{"formula": "potassium copper oxide (K5CuO4)", "sg": "P-1, #2", "case": "(1 0 -4) slab", "xc": "r²SCAN+U", "remark": "perhaps lowered by a distortion", "surface formation energy [J/m2]": 0.3}
{"formula": "TbAu3In2", "sg": "P63/mmc", "xc": "r²SCAN", "ρ [g cm⁻³]": 12.84, "energy above the lowest-energy combination of other phases [meV per atom]": 44, "electronic density of states at the Fermi level N(EF) [per eV per atom]": 0.25}
{"formula": "Na-Pd-Cd-In compound NaPdCd10In2", "sg": "Ibam, #72", "case": "spin-paired calculation", "xc": "r²SCAN", "enthalpy of formation [eV/atom]": -0.1}
{"formula": "titanium vanadium beryllium boride (Ti5VBe2B10)", "sg": "Amm2, #38", "xc": "r²SCAN", "ρ [g cm⁻³]": 4.41, "energy above the lowest-energy combination of other phases [meV per atom]": 48, "atomization energy per atom [eV/atom]": 6.33, "electronic density of states at the Fermi level N(EF) [per eV per atom]": 0.17}
{"formula": "Sn3Sc2TeO12", "sg": "Cmm2, #35", "xc": "HSE", "calculated VBM–CBM gap [eV]": 3.4}
{"formula": "In2Te3S2", "sg": "C2/m", "xc": "HSE", "calculated minimum direct band gap [eV]": 1.46}
{"formula": "CuCsTe2S2", "sg": "P2_12_12_1, #19", "xc": "HSE", "calculated minimum direct band gap [eV]": 1.71, "calculated band gap in the presence of spin-orbit coupling [eV]": 1.67}
{"formula": "platinum tin oxide (PtSn2O6)", "sg": "P4_2/mnm, #136", "case": "(1 1 0) slab", "xc": "r²SCAN", "ionization potential [eV]": 6.9}
{"formula": "(PH4)Cl·3HF", "sg": "P1", "xc": "r²SCAN+rVV10", "ρ [g cm⁻³]": 1.70, "energy above the lowest-energy combination of other phases [meV per atom]": 26, "atomization energy per atom [eV/atom]": 2.96}
{"formula": "Co2Be9B", "sg": "R3m", "case": "spin-orbit: if heavy", "xc": "r²SCAN", "minimum over directions of the phonon-limited resistivity ρ at 300 K (r2SCAN, with SOC correction if any) [μΩ cm]": 20.30, "maximum-to-minimum directional resistivity ratio from r2SCAN with any spin-orbit coupling correction": 1.04, "electrical resistivity due to phonon scattering at 77 K in the Ziman approximation, using r2SCAN with any correction for spin-orbit interaction [μΩ cm]": 0.90, "temperature coefficient of resistivity (TCR) due to electron-phonon scattering at 300 K [% per K]": 0.508, "electron Drude lifetime τD at T = 300 K from r2SCAN, with spin–orbit correction if any [fs]": 20.0, "plasma frequency (r2SCAN, with any SOC correction) [eV]": 3.43}
{"formula": "delafossite AlCuO2", "sg": "R-3m, #166", "case": "temperature: 300", "xc": "Boltzmann equation in r²SCAN+U", "directionally averaged κL at 300 K (BTE, r2SCAN+U) [W/(m K)]": 61.60, "lattice thermal conductivity along the least conductive direction at 300 K (r2SCAN+U) [W/(m K)]": 56.1, "κ_lat anisotropy ratio (max/min) at 300 K from BTE calculations using r2SCAN with a Hubbard U correction": 1.30, "mean relative phonon linewidth at 300 K (BTE, r2SCAN+U) [%]": 1.83, "wave-like tunneling fraction of the lattice thermal conductivity at 300 K from the Boltzmann transport equation with r2SCAN+U [%]": 0.27, "experimental value": "thermal conductivity 3.5 W/(m K) (delafossite, 298 K)"}
{"formula": "CuBF5", "sg": "P2_1/c, #14", "xc": "HSE06, on the structure from r²SCAN+U+rVV10, of the electrons alone, at long wavelengths", "optical refractive index": 1.416, "birefringence": 0.048}